{"compound": "monoclinic Li4FeRhO6", "space_group": "C2", "method": "r2SCAN+U", "net magnetic moment [μB/atom]": 0.25}
{"compound": "NiAs-type MoN", "space_group": "P63/mmc", "method": "r²SCAN", "resistivity times mean free path along worst axis [×10⁻¹⁶ Ω m²]": 8.38}
{"compound": "rhombohedral Li7Ba2", "space_group": "R-3m", "method": "r²SCAN", "formation energy [eV/atom]": 0.01}
{"compound": "triclinic C14H17NO6S", "space_group": "P-1", "method": "r2SCAN+rVV10", "energy above hull [meV/atom]": 190, "cohesive energy [eV/atom]": 4.79, "density [g/cm³]": 1.49}
{"compound": "orthorhombic ordered Na0.5Li0.5ScF4", "space_group": "Cmmm", "method": "r²SCAN", "hole mass (along a) [m_e]": 3.8, "hole mass (along c) [m_e]": 6.4, "hole mass (along b) [m_e]": 11}
{"compound": "Ti10CrBi4Sb", "space_group": "I422", "method": "r²SCAN", "remark": "metallic, and in good metals electrons carry most of the heat", "bulk over shear modulus": 1.85, "longitudinal sound speed [km/s]": 4.69, "transverse sound speed [km/s]": 2.63, "mean sound speed [km/s]": 2.92, "Debye temperature [K]": 326, "minimum lattice thermal conductivity [W/(m K)]": 0.77}
{"compound": "NiMn2O6", "space_group": "C2/m", "method": "HSE06", "computed band gap [eV]": 2.69}
{"compound": "monoclinic Ca2Ir2Al3", "space_group": "C2/m", "method": "r²SCAN", "plasma frequency [eV]": 3.52, "rms Fermi velocity [×10⁵ m/s]": 4.39, "resistivity times mean free path [×10⁻¹⁶ Ω m²]": 19.0, "lowest plasma frequency [eV]": 2.36, "highest plasma frequency [eV]": 4.52, "resistivity times mean free path along best axis [×10⁻¹⁶ Ω m²]": 12.9}